## LiSi2B (P42/nmc, no. 137)
r2SCAN + SOC results
VB spin splitting: 0.00 meV
linear-in-k valence-band spin-splitting parameter: 0.00 eV Å
conduction-band spin splitting: 0.00 meV
k-linear conduction-band spin-splitting coefficient: 0.00 eV Å

## sodium orthothioborate (C2/c, no. 15)
r2SCAN + SOC results
VB spin splitting: 0.00 meV
linear-in-k valence-band spin-splitting parameter: 0.00 eV Å
conduction-band spin splitting: 0.00 meV
k-linear conduction-band spin-splitting coefficient: 0.00 eV Å

## C12H17NS2 (P21)
r2SCAN + SOC results
VB spin splitting: 0.00 meV
conduction-band spin splitting: 0.00 meV

## NaAgZrCl6 (P-31c, no. 163)
r2SCAN + SOC results
VB spin splitting: 0.00 meV
linear-in-k valence-band spin-splitting parameter: 0.00 eV Å
conduction-band spin splitting: 0.00 meV
k-linear conduction-band spin-splitting coefficient: 0.00 eV Å

## C16H10O4 (P21/c, no. 14)
r2SCAN + SOC results
VB spin splitting: 0.00 meV
linear-in-k valence-band spin-splitting parameter: 0.00 eV Å
conduction-band spin splitting: 0.00 meV
k-linear conduction-band spin-splitting coefficient: 0.00 eV Å

## SrCuScTe3 (Cmcm, no. 63)
r2SCAN + SOC results
VB spin splitting: 0.00 meV
linear-in-k valence-band spin-splitting parameter: 0.00 eV Å
conduction-band spin splitting: 0.00 meV
k-linear conduction-band spin-splitting coefficient: 0.00 eV Å

## C2H6AlCl3Se (Pbcm, no. 57)
r2SCAN + SOC results
VB spin splitting: 0.00 meV
linear-in-k valence-band spin-splitting parameter: 0.00 eV Å
conduction-band spin splitting: 0.00 meV
k-linear conduction-band spin-splitting coefficient: 0.00 eV Å

## C3H9N9O (P21, no. 4)
r2SCAN + SOC results
VB spin splitting: 0.00 meV
conduction-band spin splitting: 0.00 meV

## C16H18Br2N2Zn (P21/m, no. 11)
r2SCAN + SOC results
VB spin splitting: 0.00 meV
linear-in-k valence-band spin-splitting parameter: 0.00 eV Å
conduction-band spin splitting: 0.00 meV
k-linear conduction-band spin-splitting coefficient: 0.00 eV Å

## RhGeS3 (C2/m, no. 12)
r2SCAN + SOC results
VB spin splitting: 0.00 meV
linear-in-k valence-band spin-splitting parameter: 0.00 eV Å
conduction-band spin splitting: 0.00 meV
k-linear conduction-band spin-splitting coefficient: 0.00 eV Å

## barium metasilicate (C2/c, no. 15)
r2SCAN + SOC results
VB spin splitting: 0.00 meV
linear-in-k valence-band spin-splitting parameter: 0.00 eV Å
conduction-band spin splitting: 0.00 meV
k-linear conduction-band spin-splitting coefficient: 0.00 eV Å

## FrSbTeO6 (Imma, no. 74)
r2SCAN + SOC results
VB spin splitting: 0.00 meV
linear-in-k valence-band spin-splitting parameter: 0.00 eV Å
conduction-band spin splitting: 0.00 meV
k-linear conduction-band spin-splitting coefficient: 0.00 eV Å